r2SCAN+rVV10 gives a (011) slab of monoclinic C2SO4F4 in No. 14 a surface energy σ of 0.13 J m⁻².
r2SCAN+rVV10 predicts that a (11-20) slab of NiAs-type platinum monobismuthide in No. 194 has a surface energy σ of 0.92 J m⁻².
DFT (r2SCAN) gives a (210) slab of tetragonal Ba2AgScO4 in No. 123 a surface energy σ of 0.94 J m⁻².
DFT (r2SCAN) gives a (114) slab of tetragonal Ca7PbTi8O24 in No. 119 a surface energy σ of 1.18 J m⁻².
DFT (r2SCAN) predicts that the (132) surface of Rh6AgIn5 in Cmmm has a surface energy σ of 1.47 J m⁻².
DFT (r2SCAN) predicts that a (102) slab of orthorhombic HfTaC in No. 62 has a surface energy σ of 2.84 J m⁻².
DFT (r2SCAN) gives the (01-12) surface of Ti5Sn2N3 in R-3m a surface energy σ of 1.30 J m⁻².
DFT (r2SCAN) predicts that the (111) surface of Nb7RhGa24 in P4/mmm has a surface energy σ of 1.11 J m⁻².
DFT (r2SCAN) predicts that the (01-13) surface of Zr2C in P-3m1 has a surface energy σ of 1.82 J m⁻².
r2SCAN+rVV10 predicts that a (10-1) slab of monoclinic Na6GaAs3 in No. 14 has a surface energy σ of 0.45 J m⁻².
DFT (r2SCAN) predicts that the (102) surface of BiCu16B15Se32 in I-4 has a surface energy σ of 0.25 J m⁻².
r2SCAN+rVV10 predicts that a (11-1) slab of monoclinic Cu16Cd7Sn8WTe16S16 in No. 8 (remark: perhaps lowered by a distortion) has a surface energy σ of 0.49 J m⁻².
DFT (r2SCAN) predicts that the (20-21) surface of Y3Ni2In3 in P-62m (no spin) has a surface energy σ of 1.15 J m⁻².
DFT (r2SCAN) gives the (102) surface of ZrCu6Si2 in P4/mmm a surface energy σ of 1.59 J m⁻².
r2SCAN+rVV10 gives a (312) slab of tetragonal Hf2Ge in No. 140 a surface energy σ of 2.40 J m⁻².
r2SCAN+rVV10 predicts that a (001) slab of orthorhombic Sc3OsC4 in No. 71 has a surface energy σ of 2.17 J m⁻².
DFT (r2SCAN) predicts that a (101) slab of tetragonal AgZn2AlS4 in No. 121 (remark: may be polar) has a surface energy σ of 0.79 J m⁻².
DFT (r2SCAN) predicts that a (01-1) slab of triclinic La7ScTa8O8N16 in No. 1 has a surface energy σ of 1.53 J m⁻².
DFT (r2SCAN) predicts that a (010) slab of monoclinic TlBSe3 in No. 9 has a surface energy σ of 0.09 J m⁻².
r2SCAN+rVV10 gives a (11-22) slab of trigonal strontium digermanide a surface energy σ of 0.76 J m⁻².
DFT (r2SCAN) gives a (201) slab of tetragonal Y2Cu2In in No. 127 a surface energy σ of 1.14 J m⁻².
DFT (r2SCAN) predicts that a (111) slab of orthorhombic Rh2SnAs in No. 31 has a surface energy σ of 1.41 J m⁻².
DFT (r2SCAN) gives the (110) surface of ThAl12 in I4/mmm a surface energy σ of 1.13 J m⁻².
r2SCAN+rVV10 predicts that a (13-3) slab of monoclinic Mg3Se2S in No. 9 has a surface energy σ of 0.67 J m⁻².
DFT (r2SCAN) predicts that a (100) slab of orthorhombic NaLuTi2O6 in No. 26 has a surface energy σ of 1.26 J m⁻².
DFT (r2SCAN) predicts that a (201) slab of tetragonal magnesium antimonate (MgSb2O6) in No. 136 has a surface energy σ of 1.57 J m⁻².
DFT (r2SCAN) predicts that a (010) slab of orthorhombic Ba4CaCuSi8B4O28 in No. 42 (remark: perhaps lowered by a distortion) has a surface energy σ of 1.18 J m⁻².
DFT (r2SCAN) gives a (010) slab of orthorhombic Cu3NbO4 in No. 62 (another cut) a surface energy σ of 0.57 J m⁻².
DFT (r2SCAN) gives a (20-21) slab of hexagonal CaIn2P2 in No. 194 (remark: may be polar) a surface energy σ of 0.84 J m⁻².
DFT (r2SCAN) predicts that a (001) slab of tetragonal Ti3Ag2 in No. 139 has a surface energy σ of 1.37 J m⁻².
DFT (PBEsol) predicts that a (102) slab of tetragonal pentaniobium trisilicide (Nb5Si3) in No. 140 has a surface energy σ of 2.69 J m⁻².
DFT (r2SCAN) predicts that a (001) slab of tetragonal Ag2MgSiS4 in No. 121 (remark: may be polar) has a surface energy σ of 1.19 J m⁻².